First-principles data

InGaZnO4 in a low-density amorphous state at 4.75 g/cm³, In atom (bonded to 5 O; 2.78 Å from the defect) at an O vacancy holding two H (charge +2; as one H on metal and a hydroxyl; the missing O was bonded to 2 In, 1 Ga and 1 Zn; nearest metals Ga at 1.9 Å, In at 2.2 Å, In at 2.6 Å, Zn at 2.6 Å and Zn at 3.5 Å) by HSE06 on r2SCAN geometries (remark: such values missed their lab check, which had only other elements; a learned potential made the glass) => ¹¹⁵In quadrupolar coupling constant C_Q 184 MHz